Simulation summary

We ran HSE06 hybrid DFT on H_i in SrGaTaO5 (No. 15) and found that its (+1/-1) level relative to the valence band maximum is 4.37 eV and its (+1/-1) level's depth below the conduction band minimum is 0.86 eV.